Simulation summary

Sc6O in P-31m | SevenNet-l3i5 (machine-learned potential) | formation enthalpy -0.96 eV atom⁻¹
zinc-blende GaN in F-43m | PBEsol on HSE06 bands + SOC | isotropic average of the electron mobility at T = 300 K 2087 cm²/Vs | mean electron mobility in the plane of strain at 300 K 2087 cm²/Vs | μe,⊥(300 K) along the strain-plane normal 2087 cm²/Vs | 300 K hole mobility μp, avg. over crystal directions 93.53 cm²/Vs | μh (strain-plane average, 300 K) 93.53 cm²/Vs | μp normal to the strained plane at 300 K 93.53 cm²/Vs [measured: electron mobility = 760 cm²/(V s) (β, 300 K), hole mobility = 350 cm²/(V s) (zincblende, 300 K, p-type, acceptor concentration 1e13 cm-3)]
Cu₂VTeS₃ in Cm, -0.75% (001) biaxial strain | HSE06+D3(BJ) | density of states within about 0.2 eV of the Fermi energy 0.335 states/eV per atom | strain energy per atom 0.669 meV per atom | half-trace of the in-plane stress tensor (compression negative) -0.718 GPa
HgCd₂S₂Te in P3m1 | DFT-HSE06 | formation enthalpy -0.54 eV atom⁻¹
LiCdPTe₄ in I4̄, under uniaxial strain of -0.8% in the [110] direction | DFT-PBEsol | V/N 32.2 Å^3/atom
MoV2S4Se2 in P-3m1 | r²SCAN+rVV10 (remark: doubtful) | V/N 18.7 Å^3/atom
ScTaO4 in I-4m2 | r²SCAN+D3(BJ)-ATM | V/N 13.1 Å^3/atom
Ba-Mg-In compound Ba₂MgIn₃ in Cm | DFT-PBEsol | K0 33 GPa
Ti3AgN in P63/mmc | PET-OMat-S (machine-learned potential) | VRH shear modulus G 56.34 GPa | modulus of elasticity (Hill average) 148.2 GPa | single-crystal elastic constant C11 229.5 GPa | single-crystal elastic constant C12 87.59 GPa | single-crystal elastic constant C13 78.45 GPa | single-crystal elastic constant C33 259.0 GPa
AgCuF6 in P312, +2.4% shear strain between [11-20] and [1-100] | LDA+U (remark: doubtful: a missing or small moment may come from starting with too little spin, or none) | maximum spin magnetic moment on a single atom 0.000 Bohr magnetons | strain energy per atom 0.425 meV per atom | shear stress σs 0.506 GPa
Be₂Zn₂SeS₃ in Cm | DFT-PBEsol (remark: doubtful) | CBM effective mass 0.40 m_0
PbAg2S2 in P-3m1 | DFT (LDA) | K0 79 GPa